First-principles data

bare (010) face of beta-phase Ga2O3, ligand transfer O* + NbF5 → O-NbF4* + F*, which hands F to a top Ga atom (originally bonded to 3 O), 1.37 nm² supercell / ωB97M-V//r2SCAN+rVV10 (remark: not checked against measurements; a higher saddle may lie on the way; includes a rearrangement of the surface; the saddle may be that of another motion; the surface is metastable, as it has a lower form) / reverse barrier: 1.06 eV